DFT results

DFT-PBEsol run on monoclinic Fr2Ag3I2Br3 (C2/m, no. 12) finished: atomic volume = 35 Å³ per atom